{"formula": "Ru(0001) (clean surface)", "case": "reaction C6H17N2Si* + H2 → SiMe2(NMe2)2 + H* at a full inhibitor layer of bis(dimethylamino)dimethylsilane (bound by SiMe2(NMe2)2 → SiC6H17N2* + ½ H2; 1.9 per nm²), 1.57 nm² cell, gas at 10 Pa", "xc": "transition-state theory on rev-vdW-DF2//r²SCAN+rVV10", "remark": "r2SCAN+rVV10 missed its lab check on layers' densities and losses; the reference surface relaxed to a lower form", "Arrhenius activation energy of the reaction from the adsorbed state (250 °C) [eV]": 0.34, "log10 of the rate constant of the reaction from the adsorbed state in s⁻¹ (250 °C)": 8.7, "log10 of the reverse rate constant in s⁻¹ (250 °C)": 5.7, "Arrhenius activation energy of desorption of the gaseous product (250 °C) [eV]": 0.86, "log10 of the rate constant of desorption of the gaseous product in s⁻¹ (250 °C)": 13.0, "log10 of the reaction probability per collision (250 °C)": -5.3}
{"formula": "amorphous HfO2 with 6.7 OH per 100 Å² of surface", "case": "reaction O-H* + Ru(EtCp)2 → O-Ru(EtCp)* + EtCpH (Ru(EtCp)2 = bis(ethylcyclopentadienyl)ruthenium) at a full inhibitor layer of ethanol (bound by EtOH + OH* → C2H5O* + H2O; 5.9 per nm²), less one molecule per cell,, 1.19 nm² cell, gas at 10 Pa", "xc": "transition-state theory on optB88-vdW//r²SCAN+rVV10", "remark": "not checked against measurements; an unconfirmed saddle; one patch of a glass that a learned potential made; with estimated vibrations", "Arrhenius activation energy of the reaction from the adsorbed state (250 °C) [eV]": 2.48, "log10 of the rate constant of the reaction from the adsorbed state in s⁻¹ (250 °C)": -11.4, "log10 of the reaction probability per collision (250 °C)": -22.0}
{"formula": "amorphous SiO2 with a methylated surface, used as a model of SiOCH, having 2.8 Si-CH3 and 1.4 OH per square nanometer", "case": "reaction [C4H9O3P]H* + RuCp2 → [C4H9O3P]Ru(C5H5)* + CpH (RuCp2 = bis(cyclopentadienyl)ruthenium) at a full inhibitor layer of butylphosphonic acid (bound by BuPO3H2 + OH* → PC4H10O3* + H2O; 0.7 per nm²), 1.45 nm² cell, gas at 10 Pa", "xc": "transition-state theory on HSE06-D3(BJ)//r²SCAN+rVV10", "remark": "not checked against measurements; one patch of a glass that a learned potential made; the slab may have a lower form; with estimated vibrations", "Arrhenius activation energy of the reaction from the adsorbed state (250 °C) [eV]": 2.31, "log10 of the rate constant of the reaction from the adsorbed state in s⁻¹ (250 °C)": -10.2, "log10 of the reverse rate constant in s⁻¹ (250 °C)": 5.7, "Arrhenius activation energy of desorption of the gaseous product (250 °C) [eV]": 1.00, "log10 of the rate constant of desorption of the gaseous product in s⁻¹ (250 °C)": 8.9, "log10 of the reaction probability per collision (250 °C)": -19.4}
{"formula": "a-Si3N4 with 4.3 NH2/nm² and 4.3 NH/nm²", "case": "reaction FC6H4NH2 → C6H5FN* + H* (by N-H scission, opening one of the surface's Si-N bonds), 1.16 nm² cell, gas at 10 Pa", "xc": "transition-state theory on r²SCAN+rVV10", "remark": "this method missed its lab check on sticking probabilities; a lower path may exist; its edge-sharing tetrahedra may be unusually reactive; one patch of a glass that a learned potential made; the adsorbed and transition states count from slightly different forms of the surface; the slab has a lower form", "Arrhenius activation energy of the reaction from the adsorbed state (250 °C) [eV]": 1.45, "log10 of the prefactor of the reaction from the adsorbed state in s⁻¹ (250 °C)": 12.1, "log10 of the rate constant of the reaction from the adsorbed state in s⁻¹ (250 °C)": -1.9, "log10 of the forward rate per site in s⁻¹, ignoring the reverse reaction (250 °C)": -7.5}
{"formula": "bare W(110)", "case": "reaction Hf(NEtMe)4 → C12H31HfN4* + H* (by C-H scission; Hf(NEtMe)4 = tetrakis(ethylmethylamido)hafnium), 1.13 nm² cell, gas at 10 Pa", "xc": "transition-state theory on optB88-vdW//r²SCAN+rVV10", "remark": "r2SCAN+rVV10 missed its lab check on sticking probabilities; crowded by its periodic images", "Arrhenius activation energy of the reaction from the adsorbed state (250 °C) [eV]": 0.36, "log10 of the rate constant of the reaction from the adsorbed state in s⁻¹ (250 °C)": 9.4, "log10 of the reverse rate constant in s⁻¹ (250 °C)": 2.0, "log10 of the reaction probability per collision (250 °C)": 0.0}
{"formula": "TiN(111) with a full monolayer of O at the next-layer N lattice sites and 1/3 ML H bonded to O", "case": "reaction O-H* + HfCpCl3 → O-Hf(C5H5)Cl2* + HCl (HfCpCl3 = trichloro(cyclopentadienyl)hafnium), 0.93 nm² cell, gas at 10 Pa", "xc": "transition-state theory on r²SCAN+rVV10", "remark": "this method missed its lab check on sticking probabilities; a lower path may exist; other bonds change too", "Arrhenius activation energy of the reaction from the adsorbed state (250 °C) [eV]": 0.70, "log10 of the prefactor of the reaction from the adsorbed state in s⁻¹ (250 °C)": 11.8, "log10 of the rate constant of the reaction from the adsorbed state in s⁻¹ (250 °C)": 5.1, "log10 of the reverse rate constant in s⁻¹ (250 °C)": 1.9, "log10 of the reaction probability per collision (250 °C)": -4.9}